DFT results

[DD-PBE0 on HSE06 geometries] gallium mononitride, substitutional Na on the Ga site, charge 0, spin 1, about Cs symmetry, nucleus: Ga with 4 N at 1.89 to 1.98 Å, 4.8 Å from the atom with the most spin, mean of 3 alike: ⁶⁹Ga nuclear quadrupole coupling eQV_zz/h = -18.5 MHz, Voronoi spin population of the atom = 0.000 electrons